{"formula": "alpha-Al2O3", "sg": "R-3c", "case": "Zn on Al's site, charge +1, spin 1, about C3 symmetry, nucleus: Al with 6 O at 1.84 to 1.98 Å, 1.9 Å from the atom with the most spin, mean of 3 alike", "xc": "HSE06", "net spin on the atom (in its Voronoi cell) [electrons]": -0.002, "net s spin on the atom (in its PAW sphere) [electrons]": -0.001, "net p spin on the atom (in its PAW sphere) [electrons]": -0.001}
{"formula": "gaseous Fe(CO)3", "case": "name: tricarbonyliron", "xc": "B2GP-PLYP-D3(BJ)//ωB97X-D3(BJ)", "remark": "not checked against measurements; a ground state's spin is unsure; spin-contaminated; an electronic state is unsure", "anion vertical detachment energy [eV]": 2.78}
{"formula": "c-boron nitride", "case": "P substituting for B, q = +1, 1 unpaired spin", "xc": "HSE06", "distance from P to N (the 3 nearest N) [Å]": 1.64, "stretching force constant between P and N (the 3 nearest N) [eV/Å²]": 24.4, "distance from P to N (the 4th nearest N) [Å]": 1.74, "stretching force constant between P and N (the 4th nearest N) [eV/Å²]": 10.5}
{"formula": "amorphous SiO2 with 4.1 OH per nm²", "case": "band of the rock of CH3 bonded to Si (the 2nd highest in wavenumber of 3 such; one mode per cell) at the reacting site after the step O-H* + SiMe3(NMe2) → O-SiMe2(NMe2)* + CH4, 1.5 nm² cell", "xc": "rev-vdW-DF2", "remark": "such values missed their lab check in r2SCAN+rVV10; one small patch, and a learned potential made the glass; the product may have lower forms", "harmonic wavenumber [cm-1]": 727}
{"formula": "nickel monoaluminide (211) surface", "sg": "Pm3̄m, no. 221", "case": "16.3 Å thick slab, stepped cleavage, 4.95 × 8.09 Å surface cell, Al atom 1.00 Å below the topmost atom", "xc": "r2SCAN", "Bader charge [e]": 1.51, "shortest Al-Ni distance [Å]": 2.393}
{"formula": "(N_S)_2 complex on adjacent sites across the thickness of a free-standing 2H-WS₂ single layer", "xc": "r2SCAN+rVV10", "remark": "not checked against measurements", "binding energy (positive if they attract) (between neutral defects) [eV]": -0.05}
{"formula": "amorphous In-Ga-Zn oxide (In:Ga:Zn = 3:1:1)", "case": "In atom (with a share of the trapped electrons; neighbours O at 2.11, 2.16, 2.26 and 2.28 Å; nearest metal In at 2.72 Å; 4.43 Å from the defect) at interstitial H (charge -1; as a hydroxyl; nearest metals Ga at 2.3 Å, In at 2.5 Å, In at 2.5 Å, In at 2.8 Å and Ga at 2.9 Å)", "xc": "HSE06 ΔSCF on r2SCAN geometries", "remark": "not checked against measurements; a learned potential made the glass; it may ionize in a larger cell; metals trap two of the electrons, and in HSE06 such forms are almost never as stable as charge +1; includes a lasting rearrangement of the glass; without the cell's charged background, about 0.2 eV higher per unit of positive charge", "core-level In 3d binding-energy shift (relative to its element's mean in the defect-free film) [eV]": -0.52}
{"formula": "CH₂/C54-TiSi₂(131) (Si/Ti-terminated, axis convention a < b < c)", "xc": "rev-vdW-DF2", "net Bader charge on the adsorbate [e]": -1.19, "work function change on adsorption (one adsorbate per 1.11 nm²) [eV]": -0.18, "highest harmonic wavenumber of the adsorbate [cm-1]": 2968}